GGA-PBE predicts that tetragonal ZrTi3N4 (space group P4/mmm) has an average volume per atom of 10.4 Å3/atom. GGA-PBE gives rhombohedral K4ZnBiAs (space group R3m) (+1% equibiaxial strain in (10-10), other strain components zero) an avg. NN distance r_NN of 3.061 angstrom, a shortest As nearest-neighbour distance of 2.321 angstrom and a distance from arsenic to the furthest atom in its first coordination sphere of 2.321 angstrom.